Computed values

free-standing β-Ga2O3 (100) slab (C2/m phase) with 6 cation layers, indexed on a 12.2 × 3.0 × 5.8 Å cell, 2×1 cell, bare, doped with 1 Si for Ga and 1 N for O per 35 Å² cell, dopants in the outermost cation layer by r2SCAN on r2SCAN+rVV10 geometries (remark: the same calculation in r2SCAN+rVV10 missed its lab check) => segregation energy from the film's middle (negative if favorable) 0.152 eV per Si
a free-standing (001) film of 6 cation layers cut from monoclinic (P21/c) Hf0.5Zr0.5O2, Hf and Zr in alternate planes, 2×1 cell, bare, doped with 1 Si for Hf per 53 Å² cell, dopants in the outermost cation layer at the face with the lower vacuum level before doping by LDA on r2SCAN+rVV10 geometries (remark: the same calculation in r2SCAN+rVV10 missed its lab check; includes a lasting rearrangement of the host) => segregation energy from the film's middle (negative if favorable) -1.816 eV per Si
freestanding HfO2 membrane with (101) faces and 6 cation layers, derived from the tetragonal P42/nmc polymorph, indexed on a 3.6 × 3.6 × 5.2 Å cell, with 2 H2O taken up on each face, doped with 1 Si for Hf per 45 Å² cell, dopants in the outermost cation layer at the face with the lower vacuum level before doping by r2SCAN on r2SCAN+rVV10 geometries (remark: the same calculation in r2SCAN+rVV10 missed its lab check; includes the doped film's leaving its phase) => segregation energy from the film's middle (negative if favorable) -0.889 eV per Si